Computed values

NbTiMoS₆ (space group P3m1), -1% biaxial strain in the (0001) plane | r2SCAN+D3(BJ) | perpendicular strain ε_⊥ along the (0001) normal 0.373 %
TlNiAlF6 (space group P312), +3.6% biaxial strain in the (0001) plane | HSE06 | perpendicular strain ε_⊥ along the (0001) normal -3.360 %
Hf₄N₃ (space group R-3m), +1.5% biaxial strain in the (0001) plane | r2SCAN | perpendicular strain ε_⊥ along the (0001) normal -0.894 %
Sr₂LaFe₃O₉ (space group P-3m1), +1% biaxial strain in the (0001) plane | r2SCAN | perpendicular strain ε_⊥ along the (0001) normal -0.525 %
TaNbMo₁₂ (space group R-3), -0.75% biaxial strain in the (0001) plane | r2SCAN | perpendicular strain ε_⊥ along the (0001) normal 0.773 %
La3Ga5SnO14 (space group P321), -3% biaxial strain in the (0001) plane | HSE06 | perpendicular strain ε_⊥ along the (0001) normal 2.255 %
NaLiZnTe2 (space group P3m1), +1.5% biaxial strain in the (0001) plane | HSE06 | perpendicular strain ε_⊥ along the (0001) normal -0.952 %
Ti₃STe₅ (space group P3m1), +3% biaxial strain in the (0001) plane | r2SCAN+D3(BJ) | perpendicular strain ε_⊥ along the (0001) normal -2.940 %
Na2Ta2Se3S (space group P3m1), -1% biaxial strain in the (0001) plane | HSE06 | perpendicular strain ε_⊥ along the (0001) normal 0.567 %
PdNi₂InSb (space group P3m1), +1% biaxial strain in the (0001) plane | r2SCAN | perpendicular strain ε_⊥ along the (0001) normal -0.632 %
HfTe₂ (space group P6₃mc), -1.6% biaxial strain in the (0001) plane | r2SCAN+D3(BJ) | perpendicular strain ε_⊥ along the (0001) normal 0.769 %
Ge3Sc2Se3Te3 (space group R3m), +2.4% biaxial strain in the (0001) plane | r2SCAN+rVV10 | perpendicular strain ε_⊥ along the (0001) normal -2.618 %
Ba3Y4O9 (space group R3), +2.4% biaxial strain in the (0001) plane | PBEsol | perpendicular strain ε_⊥ along the (0001) normal -1.280 %
epsilon carbide (Fe₃C), -2.25% biaxial strain in the (0001) plane | PBEsol | perpendicular strain ε_⊥ along the (0001) normal 2.136 %
GeSi₂ (space group P-3m1), +1.2% biaxial strain in the (0001) plane | HSE06 | perpendicular strain ε_⊥ along the (0001) normal -0.347 %
Zr₆FeGaSn (space group P-6), -1% biaxial strain in the (0001) plane | r2SCAN | perpendicular strain ε_⊥ along the (0001) normal 0.954 %
Ba3Mg2Cu2Bi4 (space group P-3m1), +1% biaxial strain in the (0001) plane | r2SCAN | perpendicular strain ε_⊥ along the (0001) normal -0.658 %
SiBi₄Te₇ (space group P-3m1), +0.75% biaxial strain in the (0001) plane | r2SCAN+rVV10 | perpendicular strain ε_⊥ along the (0001) normal -0.792 %
SrMgZnF₆ (space group P312), +0.5% biaxial strain in the (0001) plane | HSE06 | perpendicular strain ε_⊥ along the (0001) normal -0.621 %
Ge₄Si₅C₃ (space group P3m1), -0.8% biaxial strain in the (0001) plane | r2SCAN | perpendicular strain ε_⊥ along the (0001) normal 0.359 %
CdZn₆Se₇ (space group R3m), -0.75% biaxial strain in the (0001) plane | HSE06 | perpendicular strain ε_⊥ along the (0001) normal 0.486 %
B₂PAs (space group P3m1), +2.4% biaxial strain in the (0001) plane | PBEsol | perpendicular strain ε_⊥ along the (0001) normal -0.293 %
YPdGa (space group P-62m), -0.8% biaxial strain in the (0001) plane | r2SCAN | perpendicular strain ε_⊥ along the (0001) normal 0.898 %
BaNiCu₂ (space group R3m), +1% biaxial strain in the (0001) plane | r2SCAN | perpendicular strain ε_⊥ along the (0001) normal -0.419 %